Computed values

| Compound | Case | Functional | Remark | ΔEB(Ti 2p3/2) relative to the substrate line [eV] |
|---|---|---|---|---|
| pristine TiN(100) | surface Ti atom (bonded to 5 N, and to O of the adsorbate; 0.1 Å below the adsorbate-free surface's top heavy atom) beside intact adsorbed acetic acid, at a coverage of 0.86/nm² | RPBE ΔSCF on r2SCAN+rVV10 geometries | its lab check passed, but had no case like this | 0.15 |
| bare C54-TiSi2(001) | surface Ti atom (bonded to 8 Si, and to 2 F and W of the adsorbate; 0.2 Å above the adsorbate-free surface's top heavy atom) beside intact adsorbed WF6, coverage 0.64 per nm² | PBEsol ΔSCF on r2SCAN+rVV10 geometries | its lab check passed, but had no case like this; the thin slab distorts; the surface is metastable, as it has a lower form; at best metastable, as a reacted form is lower | 0.98 |